{"compound": "the gas-phase abstraction Ga(C2H5)3 + O → Ga(CH3CH)(C2H5)2 + OH", "method": "transition-state theory with Eckart tunneling on ωB97M-V//ωB97X-D3(BJ)", "remark": "in ωB97M-V at 300 °C it's limited by collisions, so only an upper bound; overstated, as the saddle lies below the reactants; the pair may be trapped as a complex", "log10 k at 100 °C (high-pressure limit, k in cm³ molecule⁻¹ s⁻¹)": -9.2, "log10 k at 200 °C (high-pressure limit, k in cm³ molecule⁻¹ s⁻¹)": -9.2, "log10 k at 300 °C (high-pressure limit, k in cm³ molecule⁻¹ s⁻¹)": -9.1, "log10 k at 400 °C (high-pressure limit, k in cm³ molecule⁻¹ s⁻¹)": -9.1}
{"compound": "amorphous indium zinc oxide with an atomic In:Zn ratio of 1:5", "system": "Zn atom (bonded to 4 O; 2.89 Å from the defect) at interstitial H (charge +1; as a hydroxyl; nearest metals In at 2.5 Å, Zn at 2.5 Å, Zn at 2.6 Å, Zn at 2.8 Å and Zn at 2.8 Å)", "method": "LAK on r²SCAN geometries", "remark": "such values missed their lab check; a learned potential made the glass; includes a lasting rearrangement of the glass", "QCC C_Q for Zn-67 [MHz]": 12.1}
{"compound": "silicon (Si)", "space_group": "No. 227", "system": "interstitial titanium atom at a 90° Shockley partial dislocation, Burgers vector 1/6⟨112⟩, line along ⟨110⟩, glide plane (111), core structure: glide set, with the single-period reconstruction, one defect per 15.4 Å of line", "method": "dielectric-dependent r²SCAN hybrid on r²SCAN geometries", "remark": "the same calculation in r2SCAN missed its lab check; the clean core has a lower form, which was corrected for", "segregation energy to the dislocation for charge state +1, sign chosen so that positive means attraction [eV]": 0.36}
{"compound": "(101) surface of α-cristobalite SiO₂ with 4.9 Q³ silanols per nm²", "system": "reaction O-SiH2(NHtBu)* + NH2 → O-SiH(NHtBu)* + NH3 (hydrogen abstraction by a radical; following O-H* + SiH2(NHtBu)2 → O-SiH2(NHtBu)* + tBuNH2; the grafted Si is bonded to one O of the surface), periodic cell with a 1.63 nm² cross section", "method": "HSE06-D3(BJ)//r²SCAN+rVV10 with a ωB97M-V cluster correction", "remark": "not checked against measurements; no other adsorption site was searched", "E(pre-reaction complex) − E(surface) − E(gas-phase reactant) [eV]": -0.50}
{"compound": "p(2×2)-O/Ir(111) (0.25 ML, fcc hollow)", "system": "Cl atom (bonded to Al) of intact adsorbed AlMeCl2, areal coverage of 0.98 per square nanometer", "method": "PBEsol ΔSCF on r²SCAN+rVV10 geometries", "remark": "its lab check passed, but had no case like this; at best metastable, as a reacted form is lower", "Cl 2p3/2 core-level binding energy relative to E_F (calibrated against one experimental peak) [eV]": 198.06}
{"compound": "amorphous InGaZnO4 of low density (5.24 g/cm³)", "system": "In atom (neighbours O at 2.03, 2.03, 2.13, 2.27 and 2.35 Å; nearest metal Zn at 3.08 Å; 3.29 Å from the defect) at an O vacancy holding one H (charge 0; as H on metal; the missing O was bonded to 2 In and 1 Ga; nearest metals Ga at 2.0 Å, In at 2.3 Å, In at 2.9 Å, Ga at 3.0 Å and In at 3.5 Å)", "method": "r2SCAN", "remark": "not checked against measurements; a learned potential made the glass; it may ionize in a larger cell; this method's Ga and In couplings were 30 to 70% too small in two measured radicals; the isotropic part lacks core polarization; this form is never the stable one in HSE06", "Fermi contact term for ¹¹⁵In [MHz]": 369, "¹¹⁵In hyperfine interaction along the principal axis of weakest coupling [MHz]": 363, "principal ¹¹⁵In hyperfine coupling constant of intermediate magnitude [MHz]": 365, "A_max(¹¹⁵In) (hyperfine principal value of largest magnitude) [MHz]": 379}
{"compound": "Si dangling bond (backed by three O) with P in place of the Si near the interface of SiO2 on Si(001) (model 2)", "system": "depth in a-SiO₂ = 2.6 Å, relative to interface 1", "method": "HSE06", "remark": "one site in one model; shallow levels aren't counted", "single stable charge state over the full range of E_F in the Si gap [e]": 0.00}
{"compound": "amorphous oxide with a metal composition of In:Ga:Zn = 1:4:1", "system": "O atom (bonded to 3 Ga; 3.58 Å from the defect) at interstitial H (charge -1; as a hydroxyl; nearest metals Ga at 2.5 Å, Zn at 2.7 Å, In at 2.7 Å, Ga at 3.0 Å and In at 3.0 Å)", "method": "HSE06 on r²SCAN geometries", "remark": "such values missed their lab check; a learned potential made the glass; it may ionize in a larger cell; metals trap two of the electrons, and in HSE06 such forms are almost never as stable as charge +1; includes a lasting rearrangement of the glass", "nuclear quadrupole coupling constant C_Q of ¹⁷O [MHz]": 5.98}
{"compound": "CH₂C(CH₂)NCCH₂ on Co/Si-terminated CoSi₂(110)", "method": "rev-vdW-DF2", "adsorbate net charge from Bader charge analysis [e]": -1.97, "work-function difference between the surface with and without the adsorbate, one adsorbate per 1.21 nm² [eV]": -0.61, "largest harmonic frequency of the adsorbed species [cm⁻¹]": 3130}
{"compound": "bare Ge(100), with buckled dimers (p(2×2))", "system": "band of the umbrella of CH3 bonded to N (mixed with the antisymmetric deformation of CH3 bonded to N; 8 modes per cell) at the reacting site after the step Hf(NMe2)4 → Hf(NMe2)3* + NMe2*, 1.3 nm² cell", "method": "r²SCAN+rVV10", "remark": "the product may have lower forms", "intensity-weighted band center in the harmonic approximation [cm⁻¹]": 1423, "harmonic frequency of the deuterated isotopologue (D replacing H) [cm⁻¹]": 1064}
{"compound": "In-site-doped InSb (F-43m) with 4.5×10²⁰ Be atoms per cm³ (3.12% of that sublattice)", "system": "periodic doping, neutral charge state, lattice vectors held at pristine r2SCAN+rVV10 values, SOC off", "method": "r2SCAN", "remark": "the same calculation in HSE06 missed its lab check", "calculated bandgap shift of the undoped host with the same number of holes and a uniform compensating background [eV]": 0.004, "blue shift of the absorption edge of the undoped host at the same hole concentration in jellium [eV]": 0.407, "Drude effective mass of the pure host with as many valence-band holes on a homogeneous negative background [m₀]": 0.377, "unscreened plasma energy of the undoped host at the same hole concentration with a jellium background [eV]": 1.28}
{"compound": "tungsten trioxide (WO₃)", "space_group": "No. 14", "system": "cadmium at the tungsten position", "method": "HSE06", "shortest Cd–O bond length, q = +4 [angstrom]": 2.03, "Cd displacement from the ideal lattice site, charge state +4 [angstrom]": 0.28, "shortest Cd–O bond length, q = +3 [angstrom]": 2.10, "Cd displacement from the ideal lattice site, charge state +3 [angstrom]": 0.28, "shortest Cd–O bond length, q = +2 [angstrom]": 2.12, "Cd displacement from the ideal lattice site, charge state +2 [angstrom]": 0.29}
{"compound": "cubic Y2O3", "space_group": "Ia-3", "system": "Si on Y's site next to a vacancy of O, charge -3, on the Y site with 6 O at 2.25 to 2.33 Å, atom: Y with 5 O at 2.28 to 2.34 Å and 1 Si at 2.82 Å, 2.4 Å from the defect", "method": "r²SCAN ΔSCF", "remark": "such values missed their lab check, which had only other elements", "Y 3d binding energy shift with respect to the corresponding site in the pristine bulk [eV]": -1.49, "Y 3d core-level shift with respect to the site-averaged pristine bulk value [eV]": -1.41, "Y 3d BE shift due to initial-state effects, relative to the same lattice site in the pristine bulk [eV]": -0.81, "screening contribution to the Y 3d binding-energy shift with respect to the corresponding site in the pristine crystal [eV]": -0.68}
{"compound": "amorphous oxide with a metal composition of In:Ga:Zn = 1:3:2", "system": "O atom (bonded to 1 In and 2 Ga at 1.84 to 2.18 Å), defect-free, melt-quenched sample 6", "method": "HSE06 on r²SCAN geometries", "remark": "such values missed their lab check; a learned potential made the glass", "nuclear quadrupole coupling constant C_Q of ¹⁷O [MHz]": -3.77}
{"compound": "alpha-Al2O3", "space_group": "R-3c", "system": "C on Al's site next to Si on Al's site, charge -1, C1 symmetry", "method": "r2SCAN", "average C–O bond length over 2 bonds to the defect C [angstrom]": 1.435, "average Si–O bond length over 3 bonds to the defect Si [angstrom]": 1.615, "net integrated spin magnetization [μB]": 1}
{"compound": "rhombohedral lanthanum aluminate", "space_group": "No. 167", "system": "complex formed by hafnium at the aluminum position and nitrogen at the oxygen position, minimum-energy configuration at every charge state", "method": "HSE06", "remark": "rough, as the host's stress is far from linear; not checked against measurements", "lowest eigenvalue of the elastic dipole tensor in charge state 0 (positive for lattice expansion) [eV]": 19.5, "median of the three elastic dipole tensor eigenvalues for the defect with charge 0 (positive when the crystal tends to expand) [eV]": 20.0, "P_1 in the 0 charge state (elastic dipole principal values ordered P_1 ≥ P_2 ≥ P_3, positive for dilatation of the crystal) [eV]": 28.1}
{"compound": "third intermediate along the aqueous HF etching pathway of silicon nitride, modeled as Si-N bond cleavage in the Si(NH₂)₂(OH)-NHSiH₃ cluster", "system": "2 further explicit waters, etchant at 1 mol/L, associative path; at this point: adduct", "method": "ωB97M-V/SMD//B3LYP-D4", "bond order (Wiberg) of the Si–N linkage to the departing fragment": 0.79, "net atomic charge of the silicon centre from intrinsic atomic orbitals [e]": 1.80, "IAO charge q(N) of the leaving atom [e]": -1.18}
{"compound": "amorphous oxide with a metal composition of In:Ga:Zn = 10:1:1", "system": "O atom (bonded to 2 In and 1 Zn; 2.78 Å from the defect) at an O vacancy (charge 0; the missing O was bonded to 2 Ga and 1 Zn; nearest metals Ga at 1.5 Å, Ga at 1.7 Å, Zn at 2.1 Å, Ga at 3.2 Å and In at 3.5 Å)", "method": "LAK on r²SCAN geometries", "remark": "such values missed their lab check; a learned potential made the glass; it may ionize in a larger cell", "nuclear quadrupole coupling constant C_Q of ¹⁷O [MHz]": 3.00}
{"compound": "TiB2", "space_group": "P6/mmm", "system": "Rh migration by the vacancy mechanism, on Ti's site, paired with a vacancy of Ti, rich limits set by the pure elements or spontaneous vacancies, ignoring other compounds", "method": "r2SCAN", "remark": "this method missed its lab check; may not be converged with the cell's size; diffusion in real samples may be far faster", "diffusion activation energy at the equilibrium vacancy concentration under Ti-rich conditions [eV]": 9.99, "diffusion activation energy at the equilibrium vacancy concentration under B-rich conditions [eV]": 6.62}
{"compound": "one Sn adatom on a single-layer h-BN sheet", "method": "HSE06//r²SCAN+rVV10", "remark": "the same calculation in r2SCAN+rVV10 missed its lab check on barriers", "adatom migration barrier for hopping in the most favourable direction [eV]": 0.163}
{"compound": "Si_2O≡Si• center near the interface in model 2 of HfO₂/SiO₂ on Si(001)", "system": "0.5 Å into the Si from interface 1, the upper (001) face of Si against SiO2, total charge 0, reaction: Si• + HF → Si-F + H", "method": "HSE06", "remark": "one path at one site in one model; an end point may not be fully relaxed; not checked against measurements", "reaction energy for infinitely separated reactants and products [eV]": -0.28}
{"compound": "3C-SiC", "space_group": "F-43m", "system": "interstitial Au", "method": "DD-RSH-CAM", "remark": "a lower state may be missing; spin-orbit coupling matters here, and is left out; less sure for a partly filled d or f shell; the guest may have taken a host atom's site; this method missed its lab check", "ε(+1/+2) − E_v [eV]": 0.78, "E_c − ε(+1/+2) [eV]": 1.67}
{"compound": "splitting of surface-bound SiH₃Cl into adsorbed SiH₃ and one chlorine adatom on the silicon-terminated (111) face of NiSi₂ precovered with 15.6 nickel atoms per square nanometer", "system": "simulation cell of 1.15 nm² in the surface plane", "method": "RPBE//rev-vdW-DF2", "remark": "it binds differently on the clean surface", "TS energy shift, covered minus clean surface, gas-referenced [eV]": -1.44}
{"compound": "interstitial sulfur just below the silicon-terminated (112) surface of tetragonal WSi₂", "system": "1.2 S/nm², most stable site at a depth of 2.15–4.3 Å", "method": "rev-vdW-DF2", "remark": "metastable, as a structure with a displaced host atom lies over 1 eV lower", "height of the sulfur atom over the uppermost atoms of the pristine surface [angstrom]": -4.09, "distance from the sulfur atom to its nearest silicon neighbor [angstrom]": 2.13, "distance from the sulfur atom to its nearest tungsten neighbor [angstrom]": 2.24, "Bader charge on S [e]": -1.58}
{"compound": "amorphous-phase CaMgSi₂O₆", "system": "reaction Si-O + HF → Si-F + H-O of one molecule with one Si-O bond, a single typical 1.65 Å bond between the attacked Si (bound to 4 O) and the leaving O (bound to 2 Si, bond angle 121°)", "method": "transition-state theory on r²SCAN+rVV10", "remark": "not checked against measurements; a learned potential made the glass; other bonds change too; the search is unsure in glasses with a metal; includes the molecule's move from another atom, where it may react more easily; rough, as the saddle's unstable mode wasn't resolved; no tunnelling or back reaction", "decadic logarithm of the rate coefficient in s⁻¹ for a molecule in the site neighbouring the bond at 400 °C": -1.0, "decadic logarithm of the rate coefficient in s⁻¹ for a molecule in the site neighbouring the bond at 900 °C": 4.9}
{"compound": "S diffusion in bulk Cu", "method": "RPBE+D4", "remark": "the same calculation in r2SCAN missed its lab check", "Q_d, including any defect formation [eV]": 2.06}
{"compound": "gallium nitride (GaN)", "system": "complex formed by lithium at the gallium position and silicon at the gallium position, minimum-energy configuration at every charge state", "method": "r2SCAN", "remark": "not checked against measurements", "algebraically smallest eigenvalue of P_ij, the elastic dipole tensor, in the +1 charge state with E_F at the valence-band edge (positive if the crystal expands) [eV]": -9.2, "median eigenvalue of P_ij for q = +1 and E_F = E_v (positive = lattice expansion) [eV]": -5.7, "largest elastic dipole eigenvalue at charge +1, Fermi energy at the valence-band maximum (positive if the lattice expands) [eV]": 0.4}
{"compound": "aluminum nitride (AlN)", "system": "complex formed by calcium at the aluminum position and zinc at the aluminum position, charge -1, spin 1/2, about Cs symmetry, nucleus: Zn with 4 N at 1.99 to 2.03 Å, part of the defect, 2.03 Å from the atom with the most spin", "method": "DD-PBE0 on HSE06 geometries", "⁶⁷Zn electric quadrupole coupling e²qQ/h [MHz]": 16.8, "spin-up minus spin-down electron count in the atom's Voronoi cell [electrons]": 0.013}
{"compound": "amorphous In-Ga-Zn oxide (In:Ga:Zn = 1:2:1)", "system": "O atom (bonded to 1 In, 1 Ga and 2 Zn at 1.96 to 2.11 Å), defect-free, quenched sample 8", "method": "HSE06 on r²SCAN geometries", "remark": "such values missed their lab check; a learned potential made the glass", "nuclear quadrupole coupling constant C_Q of ¹⁷O [MHz]": -1.17}
{"compound": "free-standing α-Al₂O₃(011̄2) slab (corundum, R3̄c) with 8 cation layers", "system": "Miller-indexed on a 4.8 × 4.8 × 13.0 Å cell, 2×2 surface supercell, no adsorbates, 1 Y replacing Al per 97 Å² cell in the outermost cation layer", "method": "r²SCAN+rVV10", "remark": "not checked against measurements", "mean doping-induced bond-vector change in cation layer 7 from the dopant-side face [angstrom]": 0.00, "mean doping-induced bond-vector change in cation layer 8 from the dopant-side face [angstrom]": 0.00}
{"compound": "one Si atom on free-standing monolayer 1H-WS₂ with two S vacancies, one in each face and as close as they can be", "method": "HSE06-D3(BJ) on r²SCAN+rVV10 geometries", "remark": "r2SCAN+rVV10 missed the one such barrier measured; bonds of the sheet break open; partly strain, at r2SCAN+rVV10's lattice constant", "energy barrier from its landing spot through the sheet to the opposite side [eV]": 2.93, "energy of the membrane-crossing transition state relative to the separated atom and sheet [eV]": -1.53, "transmission transition-state energy referenced to the adsorbed atom on the undefected layer [eV]": -0.07}
{"compound": "the reaction Ni(dmap)2* → Ni(dmap)* + dmap* on Ni/Si-terminated NiSi(111) precovered with 13.0 Si per nm²", "system": "1.54 nm² cell, dmap: 1-dimethylamino-2-propoxide", "method": "RPBE//rev-vdW-DF2", "remark": "this method puts whole depositions too far uphill; the surface itself rearranges; the search may have missed a lower arrangement of the layer", "surface reaction energy ΔE, each adsorbate in its own cell [eV]": -3.19}